Computed values

formula; system; method; remark; result
hydrogenated amorphous silicon-carbon alloy (a-SiC:H) with 42 at.% H (model composition Si40C44H60); reaction Si-Si + CH3OH → Si-OCH3 + H-Si of one molecule with one Si-Si bond, one selected 2.39 Å bond with a low TS, the attacked Si bonded to 2 C and 2 Si, the leaving Si bonded to 1 H, 2 C and 1 Si at 98°, 116° and 116° to the bond; PBE0-D3(BJ) on r2SCAN+rVV10 geometries; "barely checked against measurements; the glass is a bond-switching model; probably about 0.2 eV too low, to judge by coupled cluster on molecules"; "transition-state energy relative to the gas-phase molecule and pristine glass 1.79 eV; ΔE‡ relative to the molecule's lowest minimum beside the bond 1.68 eV"
amorphous As2Se3; reaction As-Se + H2 → As-H + H-Se of one molecule with one As-Se bond, at one 2.44 Å bond picked for a low transition state, with the attacked As bonded to 3 Se, and the leaving Se to 2 As at an angle of 84° to the bond; rev-vdW-DF2 on r2SCAN+rVV10 geometries; "barely checked against measurements; a learned potential made the glass; other bonds change too; probably about 0.2 eV too low, to judge by coupled cluster on molecules"; "transition-state energy relative to the gas-phase molecule and pristine glass 1.01 eV; ΔE‡ relative to the molecule's lowest minimum beside the bond 0.76 eV"
H-Ge(111) surface with each top Ge atom singly terminated; etch step (*Ge)SiI3 + H(g) → *Ge• + SiHI3(g) (H• breaking the last Si-Ge back bond, from the Si side), simulation cell of 1.25 nm²; rev-vdW-DF2//r2SCAN+rVV10; "r2SCAN+rVV10 missed its lab check on barriers; a lower path may exist; any barrier to the etchant's arrival is left out; for an etchant aimed at that atom, though a free one may go elsewhere; semilocal DFT tends to lower or remove radicals' barriers"; "barrier height relative to the separated reactants -1.02 eV; reverse barrier from the adsorbed products 0.40 eV; overall Ea (max. rise from any state to a later one, incl. desorption) 0.47 eV"